DFT results

Compound	Symmetry	System	Functional	Remark	Highest optical phonon frequency at Γ [cm-1]
CdAl4As4S	#160	(0001)-plane biaxial strain: +0.75%	GGA-PBEsol	without LO-TO splitting	444
MgY3O	#221	-	GGA-PBEsol	without LO-TO splitting	370
Zr4Ti4SiGe3	#107	-	GGA-PBEsol	without LO-TO splitting	348
SrPd2In	P63/mmc	-1% uniaxial strain along [11-20]	r2SCAN meta-GGA	without LO-TO splitting	188